First-principles data

crystal, case, theory, remark, d_min(Si_ads-W_surf) [Å], d_min(H_ads-W_surf) [Å], largest change in silicon-hydrogen bond length on adsorption [Å], largest change in silicon-nitrogen bond length on adsorption [Å]
SiH3(NiPr2) adsorbed on bare W(110), "coverage 0.88 per nm², intact", r2SCAN+rVV10, "partly dissociated, with a bond stretched by over 18%; at best metastable, as a reacted form is lower in r2SCAN+rVV10", 2.49, 1.79, 0.285, -0.013